Simulation summary

Formula  Method  Remark  Energy of substitutional Cd relative to the lowest-energy Cd configuration there [eV]  Energy of the Cd–vacancy complex on Cu sites above the most stable Cd configuration there [eV]  Energy of interstitial or interstitialcy Cd above the most favourable Cd configuration there [eV]
Cd diffusion along the Σ9 (221)[1-10] symmetric tilt grain boundary in fcc Cu  RPBE  the same calculation in r2SCAN missed its lab check  0.10  0.00  0.83